Calculated properties

Q: What does r2SCAN give for NiPt2S4 in Fd-3m?
A: The avg. Bader vol. (Ni) is 13.5 Å^3, the avg. Bader vol. (Pt) is 15.5 Å^3 and the avg. Bader vol. (S) is 18.3 Å^3.

Task: estimate the r2SCAN result for Sn₃ZnSr in I4mm, tetragonal.
Answer: avg. Bader vol. (Sr) 22.0 Å^3, avg. Bader vol. (Zn) 19.8 Å^3 and avg. Bader vol. (Sn) 32.3 Å^3

Q: What does r2SCAN give for BiKP₂S₆ in P2₁, monoclinic?
A: The avg. Bader vol. (K) is 21.8 Å^3, the avg. Bader vol. (Bi) is 22.4 Å^3, the avg. Bader vol. (P) is 11.0 Å^3 and the avg. Bader vol. (S) is 30.8 Å^3.

Q: What does r2SCAN give for In₃TlCs₂F₁₂ in R3̄m, rhombohedral?
A: The avg. Bader vol. (Cs) is 40.1 Å^3, the avg. Bader vol. (Tl) is 28.6 Å^3, the avg. Bader vol. (In) is 11.2 Å^3 and the avg. Bader vol. (F) is 17.1 Å^3.

Task: estimate the r2SCAN result for ZnPd₃Ba₂Ge₄ in P4̄m2, tetragonal.
Answer: avg. Bader vol. (Ba) 24.6 Å^3, avg. Bader vol. (Pd) 21.6 Å^3, avg. Bader vol. (Zn) 16.4 Å^3 and avg. Bader vol. (Ge) 20.3 Å^3

Q: What does r2SCAN give for Pt₇ZrCa₂P₃ in I4̄m2, tetragonal?
A: The avg. Bader vol. (Ca) is 12.4 Å^3, the avg. Bader vol. (Zr) is 11.6 Å^3, the avg. Bader vol. (Pt) is 20.2 Å^3 and the avg. Bader vol. (P) is 15.5 Å^3.

Q: What does r2SCAN+rVV10 give for LaPdSb in P63/mmc?
A: The avg. Bader vol. (La) is 22.4 Å^3, the avg. Bader vol. (Pd) is 23.5 Å^3 and the avg. Bader vol. (Sb) is 29.6 Å^3.

Q: What does r2SCAN give for Pt₂CoZr in P4/mmm, tetragonal?
A: The avg. Bader vol. (Zr) is 11.6 Å^3, the avg. Bader vol. (Co) is 12.0 Å^3 and the avg. Bader vol. (Pt) is 18.9 Å^3.

Task: estimate the r2SCAN result for Ti3V3Sb2 in R32.
Answer: avg. Bader vol. (Ti) 11.9 Å^3, avg. Bader vol. (V) 14.6 Å^3 and avg. Bader vol. (Sb) 25.8 Å^3

Q: What does r2SCAN give for FeY₂C₄ in Ibam, orthorhombic?
A: The avg. Bader vol. (Y) is 13.7 Å^3, the avg. Bader vol. (Fe) is 11.5 Å^3 and the avg. Bader vol. (C) is 12.8 Å^3.

Q: What does r2SCAN give for CdPd₂Ce₂ in P4/mbm, tetragonal?
A: The avg. Bader vol. (Ce) is 21.7 Å^3, the avg. Bader vol. (Pd) is 24.5 Å^3 and the avg. Bader vol. (Cd) is 26.9 Å^3.

Task: estimate the r2SCAN result for Be₂Na₆O₅ in P4₂/mnm, tetragonal.
Answer: avg. Bader vol. (Na) 8.9 Å^3, avg. Bader vol. (Be) 1.7 Å^3 and avg. Bader vol. (O) 20.9 Å^3

Task: estimate the r2SCAN result for In₂TlMg₃La₃ in P6̄2m, hexagonal.
Answer: avg. Bader vol. (La) 26.9 Å^3, avg. Bader vol. (Mg) 10.9 Å^3, avg. Bader vol. (Tl) 53.1 Å^3 and avg. Bader vol. (In) 45.9 Å^3

Q: What does r2SCAN give for TiCr₂Na₃Se₆ in C2/m, monoclinic?
A: The avg. Bader vol. (Na) is 9.4 Å^3, the avg. Bader vol. (Cr) is 10.9 Å^3, the avg. Bader vol. (Ti) is 10.7 Å^3 and the avg. Bader vol. (Se) is 32.0 Å^3.

Task: estimate the r2SCAN result for In₅Ir₃Sr₂ in Cmc2₁, orthorhombic.
Answer: avg. Bader vol. (Sr) 17.8 Å^3, avg. Bader vol. (Ir) 27.8 Å^3 and avg. Bader vol. (In) 21.4 Å^3

Q: What does r2SCAN give for ScRuZn in I4mm?
A: The avg. Bader vol. (Sc) is 10.5 Å^3, the avg. Bader vol. (Ru) is 21.6 Å^3 and the avg. Bader vol. (Zn) is 15.4 Å^3.

Q: What does r2SCAN give for PdLuAs in P6̄2m, hexagonal?
A: The avg. Bader vol. (Lu) is 14.2 Å^3, the avg. Bader vol. (Pd) is 19.6 Å^3 and the avg. Bader vol. (As) is 21.3 Å^3.

Q: What does r2SCAN give for FrHF₃ in P2₁/c, monoclinic?
A: The avg. Bader vol. (Fr) is 41.6 Å^3, the avg. Bader vol. (H) is 0.9 Å^3 and the avg. Bader vol. (F) is 17.1 Å^3.

Q: What does r2SCAN+rVV10 give for NbSe₂Cl₂ in P1̄, triclinic?
A: The avg. Bader vol. (Nb) is 12.6 Å^3, the avg. Bader vol. (Se) is 26.7 Å^3 and the avg. Bader vol. (Cl) is 26.1 Å^3.

Q: What does r2SCAN give for Zn₅AuCu₆ in Immm, orthorhombic?
A: The avg. Bader vol. (Cu) is 12.4 Å^3, the avg. Bader vol. (Au) is 18.9 Å^3 and the avg. Bader vol. (Zn) is 12.1 Å^3.

Task: estimate the r2SCAN result for LaFeSiN in P4/nmm.
Answer: avg. Bader vol. (La) 19.4 Å^3, avg. Bader vol. (Fe) 13.6 Å^3, avg. Bader vol. (Si) 13.7 Å^3 and avg. Bader vol. (N) 15.6 Å^3

Q: What does r2SCAN give for ordered Rb₀.₅Li₁.₅S in C2/m, monoclinic?
A: The avg. Bader vol. (Rb) is 29.5 Å^3, the avg. Bader vol. (Li) is 3.7 Å^3 and the avg. Bader vol. (S) is 41.7 Å^3.

Q: What does r2SCAN+rVV10 give for CaNaAs in F4̄3m, cubic?
A: The avg. Bader vol. (Na) is 10.2 Å^3, the avg. Bader vol. (Ca) is 16.8 Å^3 and the avg. Bader vol. (As) is 54.9 Å^3.

Task: estimate the r2SCAN result for Al₄NiYGe₂ in R3̄m, rhombohedral.
Answer: avg. Bader vol. (Y) 16.1 Å^3, avg. Bader vol. (Ni) 30.7 Å^3, avg. Bader vol. (Al) 8.5 Å^3 and avg. Bader vol. (Ge) 33.4 Å^3